According to r2SCAN0, CsB2F7 (P1) has a cell volume per atom of 17 Å^3/atom.
According to PBE, HfTiNi2Si2 (Pmn2_1) has a cell volume per atom of 14 Å^3/atom.
At the r2SCAN+rVV10 level, Ra3BiO3Br3 (R3m) shows a cell volume per atom of 30 Å^3/atom.
According to r2SCAN, TlBi2O6 (P4_2/mnm) has a cell volume per atom of 15 Å^3/atom.
According to r2SCAN+U, Ba5Ni5O14 (P-3m1) has a cell volume per atom of 14 Å^3/atom.
At the HSE06 level, LaAl(BO3)2 (R-3) shows a cell volume per atom of 11 Å^3/atom.
According to PBE, NiTa3O8 (Amm2) has a cell volume per atom of 12 Å^3/atom.
According to r2SCAN, Li2CoCl4 (Cmmm) has a cell volume per atom of 19 Å^3/atom.